We ran r2SCAN on ordered BeGe0.5Si2.5As2 (space group Cm) and found that its formation energy is -0.17 eV/atom.